First-principles data

r²SCAN predicts that an O atom (neighbours Ga at 1.87 Å (which has 4 O), Zn at 2.00 Å (2 O), Zn at 2.09 Å (4 O), In at 2.23 Å (6 O); 2.92 Å from the defect) at an O vacancy (charge +1; the missing O was bonded to 1 Ga and 2 Zn; nearest metals Zn at 1.8 Å, Zn at 2.6 Å, Ga at 3.5 Å, Zn at 3.6 Å and Zn at 3.6 Å) in amorphous InGaZnO$_4$ (remark: not checked against measurements; a learned potential made the glass; it may ionize in a larger cell; this form is never the stable one in HSE06) has an isotropic component of the ¹⁷O hyperfine tensor of -74.8 MHz, a principal ¹⁷O hyperfine coupling constant of smallest magnitude of -66.2 MHz, a ¹⁷O HFC tensor principal value of intermediate magnitude of -66.8 MHz and a largest-magnitude principal value of the ¹⁷O hyperfine tensor of -91.2 MHz.

LAK on r²SCAN geometries predicts that an O atom (neighbours Ga at 1.84 Å (which has 3 O), Ga at 1.88 Å (5 O), Ga at 1.98 Å (3 O); 2.39 Å from the defect) at an O vacancy holding one H (charge 0; as H on metal; the missing O was bonded to 3 Ga; nearest metals Ga at 2.2 Å, Ga at 2.4 Å, Ga at 2.6 Å, Ga at 3.1 Å and Ga at 3.3 Å) in amorphous Ga2O3 (remark: not checked against measurements; a learned potential made the glass; this form is never the stable one in HSE06) has an isotropic component of the ¹⁷O hyperfine tensor of -89.0 MHz, a principal ¹⁷O hyperfine coupling constant of smallest magnitude of -79.0 MHz, a ¹⁷O HFC tensor principal value of intermediate magnitude of -79.0 MHz and a largest-magnitude principal value of the ¹⁷O hyperfine tensor of -109 MHz.

r²SCAN predicts that an O atom (neighbours Ga at 1.84 Å (which has 4 O), Zn at 2.02 Å (4 O), In at 2.19 Å (6 O), In at 2.46 Å (5 O); 2.84 Å from the defect) at an O vacancy (charge +1; the missing O was bonded to 1 In, 1 Ga and 1 Zn; nearest metals In at 1.9 Å, Zn at 2.0 Å, Ga at 2.7 Å, Zn at 3.4 Å and Ga at 3.5 Å) in amorphous In-Ga-Zn oxide (In:Ga:Zn = 1:2:1) (remark: not checked against measurements; a learned potential made the glass; it may ionize in a larger cell; this form is never the stable one in HSE06) has an isotropic component of the ¹⁷O hyperfine tensor of -92.0 MHz, a principal ¹⁷O hyperfine coupling constant of smallest magnitude of -82.0 MHz, a ¹⁷O HFC tensor principal value of intermediate magnitude of -82.0 MHz and a largest-magnitude principal value of the ¹⁷O hyperfine tensor of -111 MHz.